Calculated properties

Task: estimate the r2SCAN result for Au2CdGeS4 in Amm2.
Answer: cell volume per atom 23.0 Å³/atom